{"formula": "Rh₅NiIn₆", "sg": "P2/m, no. 10", "case": "neutral antisite Ni on the In sublattice (next to 6 In, 2 Ni and 6 Rh), 24-atom cell, μi = μi(pure element)", "xc": "r2SCAN", "ΔEf [eV]": 1.3}
{"formula": "YHf₂Zr₃N₆", "sg": "P1̄, no. 2", "case": "neutral antisite Zr on the Hf sublattice, 36-atom cell, μi = μi(pure element)", "xc": "PBEsol", "ΔEf [eV]": -0.1}
{"formula": "B4P2AsSb", "sg": "P-4m2", "case": "neutral B-on-P antisite, 32-atom cell, from the pure elements", "xc": "r2SCAN+D4", "remark": "doubtful: it includes the strain energy of another functional's geometry", "ΔEf [eV]": 3.0}
{"formula": "YInAl₆N₈", "sg": "Pm, no. 6", "case": "neutral Al vacancy (site 2 of 6), 32-atom cell, μi = μi(pure element)", "xc": "SevenNet-0+D3(BJ) (machine-learned potential)", "ΔEf [eV]": 8.5}
{"formula": "Pt₄S₃Te₅", "sg": "P3m1, no. 156", "case": "neutral S vacancy (site 2 of 3), 36-atom cell, μi = μi(pure element)", "xc": "HSE06+D3(BJ)", "remark": "doubtful: it includes the strain energy of another functional's geometry", "ΔEf [eV]": 2.0}
{"formula": "Ag₅Al₇", "sg": "Pm, no. 6", "case": "neutral Ag vacancy (site 3 of 4), Al-rich case, periodic cell with 24 atoms", "xc": "LDA", "remark": "doubtful: it includes the strain energy of another functional's geometry", "ΔEf [eV]": 0.8}
{"formula": "CsPb₂F₅", "sg": "I4/mmm, no. 139", "case": "neutral F vacancy (2-fold site), 32-atom cell, μi = μi(pure element)", "xc": "HSE06", "ΔEf [eV]": 5.1}
{"formula": "ZrNb₂MoN₄", "sg": "P3m1, no. 156", "case": "neutral N vacancy (next to 3 Mo and 3 Nb), 32-atom cell, μi = μi(pure element)", "xc": "MS1", "remark": "doubtful: it includes the strain energy of another functional's geometry", "ΔEf [eV]": 1.0}